Calculated properties

When HfCl4 adsorbed on a full inhibitor layer of (dimethylamino)dimethyl(octyl)silane (bound by SiMe2(nOct)(NMe2) → SiC12H28N* + ½ H2; 1.9 per nm²), less one molecule per cell, on Ru(0001) (clean surface) (1.57 nm² cell) is calculated with transition-state theory on optB88-vdW//r2SCAN+rVV10 (remark: not checked against measurements; it binds more strongly between the inhibitors; the reference layer relaxed to a lower form; with estimated vibrations), the Arrhenius activation energy for molecular desorption (250 °C) is 0.49 eV, the log10 of the rate coefficient for molecular desorption in s⁻¹ at 150 °C is 10.6, the log10 of the rate coefficient for molecular desorption in s⁻¹ at 250 °C is 11.7 and the log10 of the rate coefficient for molecular desorption in s⁻¹ at 350 °C is 12.5.